| Compound | Space group | Functional | Remark | ΔH$_{mix}$ relative to YCuO$_{2}$ (R-3m) and InCuO$_{2}$ (R-3m) [meV atom⁻¹] |
|---|---|---|---|---|
| Y$_{2}$InCu$_{3}$O$_{6}$ | C2/m | PBEsol+U | doubtful: it includes the strain energy of another functional's geometry | 24.42 |
| YIn$_{2}$Cu$_{3}$O$_{6}$ | C2/m | PBEsol+U | doubtful: it includes the strain energy of another functional's geometry | 22.71 |